DFT results

Q: What does MACE-MPA-0 (machine-learned potential) give for CdZn₅SSe₅ [#156] (-1.6% uniaxial strain parallel to [112̄0])?
A: The energy relative to the unstrained cell is 1.303 meV/atom and the uniaxial stress, positive in tension is -1.086 GPa.

Q: What does PET-OMAD-S (machine-learned potential) give for ordered Ga₀.₇₅Al₀.₂₅P₀.₆₂₅Sb₀.₃₇₅ [#160] ((112̄0)-plane biaxial strain: -0.8%)?
A: The energy relative to the unstrained cell is 1.217 meV/atom and the mean in-plane stress, positive in tension is -1.052 GPa.

Q: What does PET-OMAD-S (machine-learned potential) give for ordered In₀.₅Ga₂.₅BP₄ [#160] (+1.6% uniaxial strain parallel to [0001])?
A: The energy relative to the unstrained cell is 2.633 meV/atom and the uniaxial stress, positive in tension is 2.815 GPa.

Q: What does r2SCAN give for Ni2Au3CuSn6 [P-31m] (-0.5% biaxial strain in the (0001) plane)?
A: The energy relative to the unstrained cell is 0.588 meV/atom and the mean in-plane stress, positive in tension is -0.799 GPa.

Q: What does SevenNet-l3i5 (machine-learned potential) give for monoclinic Nb₁₂O₂₉ ((100)-plane biaxial strain: +1.6%)?
A: The energy relative to the unstrained cell is 5.352 meV/atom and the mean in-plane stress, positive in tension is 3.628 GPa.

Task: estimate the MACE-MPA-0 (machine-learned potential) result for a 2D form of ordered SnSe₀.₇₅Te₀.₂₅ (ε_biax = +2.25% in plane).
Answer: energy relative to the unstrained cell 6.927 meV/atom and mean in-plane stress, positive in tension 0.961 N/m

Task: estimate the SevenNet-0 (machine-learned potential) result for AuRh₇ [#225] (-2.4% uniaxial strain parallel to [110]).
Answer: energy relative to the unstrained cell 5.427 meV/atom and uniaxial stress, positive in tension -5.234 GPa

Task: estimate the HSEsol result for Ta₂TiSi₃C₆ [#156] ((112̄0)-plane biaxial strain: +3%).
Answer: energy relative to the unstrained cell 28.63 meV/atom and mean in-plane stress, positive in tension 12.80 GPa

Q: What does PET-MAD-S 1.6+D3(BJ) (machine-learned potential) give for ScBr2I [C2/m] (-1.2% biaxial strain in the (001) plane)?
A: The energy relative to the unstrained cell is 1.474 meV/atom and the mean in-plane stress, positive in tension is -0.614 GPa.

Q: What does PET-OMat-S (machine-learned potential) give for ScBN₂ [#12] (-1% uniaxial strain parallel to [100])?
A: The energy relative to the unstrained cell is 0.982 meV/atom and the uniaxial stress, positive in tension is -3.349 GPa.

Task: estimate the PET-OMAD-S (machine-learned potential) result for CuBiO2 [P21/m] (-0.75% biaxial strain in the (001) plane).
Answer: energy relative to the unstrained cell 0.516 meV/atom and mean in-plane stress, positive in tension -0.662 GPa

Q: What does PBEsol give for Pb4SSeTe2 [Imma] (+3% shear strain between [010] and [001])?
A: The energy relative to the unstrained cell is 1.382 meV/atom and the shear stress is 0.490 GPa.